## Ga6Te3SeS2, freestanding sheet
PET-OMat-S (machine-learned potential) results
remark: doubtful: the cell and its end members may not have kept one structure
ΔE_mix vs. isostructural 2D Ga2TeSe and 2D Ga2TeS: -1.294 meV per atom